Calculated properties

With r2SCAN with a full core hole, we obtain for an O atom (neighbours Ga at 1.82 Å (which has 4 O), Ga at 1.89 Å (5 O), Zn at 2.01 Å (5 O)) in a-InGaZnO4 (low density, 5.53 g/cc) (sample 6, generated by quenching, no defect introduced, smeared by 1 eV, energy axis anchored to the peak position measured for ZnO) (remark: not checked against measurements; a learned potential made the glass) an O K-edge XAS cross section at the maximum of the sole peak of 1.24 Mb.